Computed values

La2Mn2Si2C (C2/m, No. 12), double counting: fixed, kelvin: 600 by PBEsol+DMFT at 600 K with a fixed double counting -> magnetic ions' share of the states at the poorer edge of the gap by DMFT, taken as 0 if there is no gap or a wide band sets it 0.0 %
LiLuI4 (P2/c, No. 13) by r2SCAN -> calculated band gap 3.6 eV
Sm2SnS5 (Pbam, No. 55), no spin by r2SCAN -> volume 22 Å³ per atom
KCuGaF6 (P-42_1m, No. 113) by r2SCAN -> largest atomic moment 0.72 μB, magnetisation 0.00 T, lead of parallel spins over the best other order -118.2 meV per magnetic atom
FeOBr (Pmmn, No. 59) by r2SCAN+U+rVV10 -> density 4.66 g/cm³, energy above competing phases 16 meV/atom
B3O4Cl (Fdd2, No. 43) by PBE -> density 1.80 g/cm³, energy above competing phases 6 meV/atom, cohesive energy 6.22 eV/atom
Ag2FeBr4 (Pmn2_1, No. 31) by r2SCAN+U+rVV10 -> volume 29 Å³ per atom
Mg3Al4Si3N10 (P1, No. 1) by HSE06 -> calculated band gap 5.4 eV
Sc(OH)2Br (C2/c, No. 15) by r2SCAN+rVV10 -> formation energy -2.1 eV per atom
Hf2Mn3Fe (P6_3/mmc, No. 194) by r2SCAN -> density 10.43 g/cm³, cohesive energy 4.65 eV/atom, states at Fermi level 0.687 per eV per atom
LiWIr2 (Fm-3m) by r2SCAN -> volume 14 Å³ per atom
Sr2CrN3 (P-1, No. 2) by PBE -> net magnetic moment 0.0 μB per atom
Mn5CH3 (Cmcm, No. 63) by PBEsol -> formation energy -0.1 eV per atom
Ba2CrRuO6 (P6_3mc, No. 186) by r2SCAN+U -> largest atomic moment 2.23 μB, magnetisation 0.00 T, lead of parallel spins over the best other order -272 meV per magnetic atom
KV2SiO6 (Cc) by r2SCAN+U -> formation energy -2.7 eV per atom
Mg3Zn3N4 (R32, No. 155) by HSE06 -> calculated band gap 1.9 eV
MAX-phase Sc2GaC by r2SCAN -> calculated band gap 0.0 eV
Sc2Ni3Al4Si6 (I4/mmm, No. 139) by PBE -> density 3.94 g/cm³, energy above competing phases 44 meV/atom, cohesive energy 4.73 eV/atom, states at Fermi level 0.24 per eV per atom
IrSbTe (Pca2_1, No. 29), start: r²SCAN by GW (G₀W₀@r2SCAN) -> calculated band gap 0.9 eV
Co2Ge3Se4S4 (I-4) by r2SCAN -> formation energy -0.3 eV per atom
VO2F (P2_1/c, No. 14) by r2SCAN+rVV10 (remark: without LO-TO splitting) -> highest zone-center phonon frequency 1026 cm⁻¹
K2PdI2Br4 (I4/mmm) by r2SCAN+rVV10 -> formation energy -1.0 eV per atom
tetragonal CsPb2Cl5 (I4/mcm) by PBE -> net magnetic moment 0.0 μB per atom
Cs2KBiF6 (I4/m, No. 87) by r2SCAN+rVV10 -> density 4.89 g/cm³, cohesive energy 3.93 eV/atom